Crystal, Space group, Case, Method, Remark, Result
Ba₂RhNi₂, "R3̄m, no. 166", -, PBEsol, without LO-TO splitting, ω_max(Γ) 232 cm^-1
PtGaSi, "P4/nmm, no. 129", "(100) surface plane, slab thickness = 10.2 Å", HSE06, -, computed band-gap energy 0.00 eV
Sn₂TeSe₆, "C2/m, no. 12", "sheet, 1L", rVV10, -, formation enthalpy -0.09 eV/atom
Pb5Sn3SeTe7, Cm, "neutral Sn vacancy (site 1 of 3), 48-atom cell, from the pure elements", PET-OMat-S (machine-learned potential), -, E_form 0.62 eV